{"compound": "GeMoO4", "space_group": "C2/m", "method": "r²SCAN0", "volume [Å³/atom]": 10.0}
{"compound": "CuO6Ra2Te", "space_group": "No. 139", "method": "HSE06", "volume [Å³/atom]": 14.3}